Computed values

According to DFT (LDA), ZnCdSe$_2$ in R3m ((0001) plane strained biaxially by +2%, remaining dimensions unchanged) has an E(ε) − E(0) of 7.643 meV/atom and a half-trace of the in-plane stress tensor (compression negative) of 2.588 GPa.
According to PET-OMat-S (machine-learned potential), L10 FeNi in P4/mmm (-1% uniaxial strain along [110]) has an E(ε) − E(0) of 0.371 meV/atom and a uniaxial stress σ (positive in tension) of -1.043 GPa.
At the PET-MAD-S 1.6 (machine-learned potential) level, Ru4IrCu3Al6 in Amm2 (+1% biaxial strain in the (001) plane) shows an E(ε) − E(0) of 2.839 meV/atom and a half-trace of the in-plane stress tensor (compression negative) of 3.440 GPa.
According to CHGNet 0.3.0 (machine-learned potential), cubic perovskite MnRbF$_3$ (+3% axial strain along [110] at fixed cross-section) has an E(ε) − E(0) of 3.924 meV/atom and a uniaxial stress σ (positive in tension) of 2.377 GPa.
According to PET-OMat-S (machine-learned potential), Zr$_2$Hf$_3$C$_5$ in C2/m (-1.6% uniaxial deformation along [001]) has an E(ε) − E(0) of 3.693 meV/atom and a uniaxial stress σ (positive in tension) of -5.862 GPa.
At the DFT (PBEsol) level, Ga$_3$P$_2$Sb in I$\bar{4}$m2 (under biaxial strain of -4.5% in the (110) plane) shows an E(ε) − E(0) of 37.36 meV/atom and a half-trace of the in-plane stress tensor (compression negative) of -6.125 GPa.
According to rigid-ion Morse (force field), TiZrMgO$_5$ in Amm2 (sheared by +4.5% between the [100] and [010] axes) has an E(ε) − E(0) of 5.820 meV/atom and a shearing stress of 3.243 GPa.
According to PET-OMat-S (machine-learned potential), Pb4Ti2Sb2O13 in Imm2 (-0.75% biaxial strain in the (100) plane) has an E(ε) − E(0) of 1.187 meV/atom and a half-trace of the in-plane stress tensor (compression negative) of -1.841 GPa.
At the DFT (r2SCAN) level, Sn$_2$Cu$_2$La in P4/nmm (+4.5% axial strain along [001] at fixed cross-section) shows an E(ε) − E(0) of 15.20 meV/atom and a uniaxial stress σ (positive in tension) of 5.065 GPa.
According to PET-OMat-S (machine-learned potential), β-Si$_3$N$_4$ (+3% uniaxial deformation along [0001]) has an E(ε) − E(0) of 13.20 meV/atom and a uniaxial stress σ (positive in tension) of 13.05 GPa.
According to DFT (LDA), CdZnO2 in P-4m2 (+1.5% uniaxial strain along [100], other dimensions held) has an E(ε) − E(0) of 1.536 meV/atom and a uniaxial stress σ (positive in tension) of 2.739 GPa.
At the SevenNet-0 (machine-learned potential) level, TiSnBa$_2$O$_6$ in P4mm (sheared by +1.5% between the [001] and [100] axes) shows an E(ε) − E(0) of 0.866 meV/atom and a shearing stress of 1.318 GPa.
According to DFT (r2SCAN), GaP in R$\bar{3}$m (under biaxial strain of +2.4% in the (0001) plane) has an E(ε) − E(0) of 12.62 meV/atom and a half-trace of the in-plane stress tensor (compression negative) of 4.126 GPa.
At the PET-OMAD-S (machine-learned potential) level, K$_2$SeBr$_6$ in Fm$\bar{3}$m (under biaxial strain of -1% in the (001) plane) shows an E(ε) − E(0) of 0.430 meV/atom and a half-trace of the in-plane stress tensor (compression negative) of -0.229 GPa.
According to DFT (PBEsol), SnSb in Pmna (under biaxial strain of -1% in the (001) plane) (remark: doubtful) has an E(ε) − E(0) of 1.035 meV/atom.
At the DFT (PBE) level, InSc$_2$N$_3$ in C2/m (under biaxial strain of +0.8% in the (001) plane) shows an E(ε) − E(0) of 1.503 meV/atom and a half-trace of the in-plane stress tensor (compression negative) of 2.671 GPa.